With vdW-DF-cx, we obtain for D022 NbNi₃ (+1% axial strain in the [110] direction) a calculated E_g of 0.00 eV.